First-principles data

compound & case & theory & remark & result \\
\hline
adsorbate-free InP(001) in the 2×4 mixed-dimer structure & reaction Ga(C2H5)3(g) → Ga(C2H5)2* + C2H5* (dissociative adsorption; Ga(C2H5)2 goes to the P atom and C2H5 to the In atom) at the two atoms of one dimer (bare In and bare P), surface cell area 2.77 nm² & ωB97M-V//r²SCAN+rVV10 & not checked against measurements & E_ads of the unreacted molecule (negative = bound) -1.12 eV; reaction energy with the separated reactants as the zero of energy, to the product -1.42 eV \\
amorphous Si2N2O with 1.7 NH2, 3.4 OH and 3.4 NH per nm² & reaction NH2* + aniline → NHPh* + NH3 (surface group's replacement), 1.18 nm² surface cell & HSE06-D3(BJ)//r²SCAN+rVV10 & not checked against measurements; one patch of a glass that a learned potential made & binding energy of the reactant to the surface (negative if bound) -0.92 eV; overall reaction energy at the most favourable site found (isolated reactants → isolated products) -0.38 eV \\
bare Si(001)-2×1 surface & reaction SiH3CH3(g) → SiH2CH3* + H* (dissociative adsorption; SiH2CH3 goes to the Ge atom and H to the Si atom) at neighbouring atoms of two dimers in one row (bare Si and bare Ge), surface cell area 2.36 nm² & r²SCAN+rVV10 & not checked against measurements & E_ads of the unreacted molecule (negative = bound) -0.57 eV \\
bare β-Si3N4(0001) & etch step *NH + HF(g) → F (on 1 Si) + *NH-H (HF splitting its H-F bond; once the site has reacted with 1 HF), 1.50 nm² cell & RPBE//r²SCAN+rVV10 & not checked against measurements; the surface is metastable, as it has a lower form & adsorption energy ΔE_ads of the unreacted species (more negative = more strongly bound) -0.11 eV; product energy minus the sum of the isolated reactant energies -2.10 eV \\
clean (11-20) surface of AlN & reaction Al(CH3)3(g) → Al(CH3)2* + CH3* (dissociative adsorption; Al(CH3)2 goes to the N atom and CH3 to the Al atom) at two bonded surface atoms (bare Al and bare N), surface cell area 1.07 nm² & ωB97M-V//r²SCAN+rVV10 & not checked against measurements & E_ads of the unreacted molecule (negative = bound) -2.98 eV \\
amorphous SiO2 surface with 4.1 OH nm⁻² & etch step (*O)3Si(OH) + HF(g) → (*O)2SiF(OH) + *OH (HF breaking the Si-O back bond, with a neighbouring group of the surface as the proton's relay), Si site with initial Si–O bond lengths of 1.59, 1.61, 1.64 and 1.65 Å, cell area 1.45 nm² & ωB97M-V//r²SCAN+rVV10 with a CCSD(T) cluster correction & not checked against measurements; one patch of a glass that a learned potential made; one site of one small amorphous model; the surface is metastable, as it has a lower form & adsorption energy E_ads prior to reaction, with negative values for exothermic adsorption -0.68 eV; reaction energy with the separated reactants as the zero of energy -1.25 eV \\
hydroxylated monoclinic HfO2(001) with 7.6×10¹⁴ cm⁻² bridging OH groups & reaction O-HfCl3* + H2O → O-HfCl2(OH)* + HCl (co-reactant's ligand exchange; following O-H* + HfCl4 → O-HfCl3* + HCl; the grafted Hf is bonded to two O and one OH of the surface; one surface proton has also moved), surface cell area 1.06 nm² & RPBE//r²SCAN+rVV10 & not checked against measurements & E_ads of the unreacted molecule (negative = bound) -0.53 eV; reaction energy after desorption of the gaseous product, relative to the separated reactants 0.33 eV; reaction energy from separated reactants to separated products, best site found -0.10 eV \\
Si(100)-(2×1), with one Cl on each dimer atom & etch step (*Si)2(*SiCl)Si• + IF5(g) → (*Si)2(*SiCl)SiF + IF4(g) (the dangling bond taking F from IF5), 1.18 nm² cell & HSE06-D3(BJ)//r²SCAN+rVV10 with a CCSD(T) cluster correction & not checked against measurements & adsorption energy E_ads prior to reaction, with negative values for exothermic adsorption -0.26 eV; ΔE_r from isolated reactants to desorbed products -1.63 eV \\